Calculated properties

[rev-vdW-DF2] Zn(C2H5)2/W(110) (remark: some starts fell apart, so it may be short-lived): zero-point energy change on adsorption = -0.03 eV, net Bader charge on the adsorbate = -0.37 e, work function change on adsorption (one adsorbate per 1.14 nm²) = -0.49 eV, highest harmonic wavenumber of the adsorbate = 2999 cm-1